DFT (r2SCAN) gives SnAgLa2 in P4/mmm, tetragonal a total DOS at the Fermi energy calculated with SOC of 0.70 per eV per atom. DFT (r2SCAN) gives PaSiB in P-6m2, hexagonal a total DOS at the Fermi energy calculated with SOC of 0.45 per eV per atom. DFT (r2SCAN) gives ZnIr3Ca3 in Cmcm, orthorhombic a total DOS at the Fermi energy calculated with SOC of 0.51 per eV per atom and a cohesive energy including spin-orbit coupling of 4.33 eV atom⁻¹. DFT (r2SCAN) predicts that LaAu5Ge2 in Immm has a total DOS at the Fermi energy calculated with SOC of 0.34 per eV per atom. DFT (r2SCAN) predicts that Ti2Ni2IrPdAl2 in P-4m2 has a total DOS at the Fermi energy calculated with SOC of 0.69 per eV per atom. DFT (r2SCAN) predicts that PtRh3V4 in Pmma, orthorhombic has a total DOS at the Fermi energy calculated with SOC of 0.92 per eV per atom and a cohesive energy including spin-orbit coupling of 5.39 eV atom⁻¹. DFT (r2SCAN) predicts that SnZnNi2 in Fm-3m, cubic has a total DOS at the Fermi energy calculated with SOC of 0.42 per eV per atom. DFT (r2SCAN) predicts that Sn2IrLa in Cmcm, orthorhombic has a total DOS at the Fermi energy calculated with SOC of 0.33 per eV per atom. DFT (r2SCAN) gives Re2Yb3O10 in C2/m, monoclinic a total DOS at the Fermi energy calculated with SOC of 0.98 per eV per atom. DFT (r2SCAN) predicts that Na2PdAuIn4 in Amm2 has a total DOS at the Fermi energy calculated with SOC of 0.36 per eV per atom. DFT (r2SCAN) predicts that Sn2Rh3Sr in P6/mmm, hexagonal has a total DOS at the Fermi energy calculated with SOC of 0.34 per eV per atom. DFT (r2SCAN) predicts that Sn3Y4La2O2 in I4/mmm, tetragonal has a total DOS at the Fermi energy calculated with SOC of 0.44 per eV per atom. DFT (r2SCAN) gives Sn3Zn6Sr2 in P-62m, hexagonal a total DOS at the Fermi energy calculated with SOC of 0.20 per eV per atom. DFT (r2SCAN) gives Sr2AuUS5 in Cmc21 a total DOS at the Fermi energy calculated with SOC of 0.36 per eV per atom. r²SCAN+rVV10 gives InLa4SbN in Cmcm, orthorhombic a total DOS at the Fermi energy calculated with SOC of 0.68 per eV per atom. DFT (r2SCAN) predicts that Co2Sc6Te in Immm, orthorhombic has a total DOS at the Fermi energy calculated with SOC of 0.68 per eV per atom.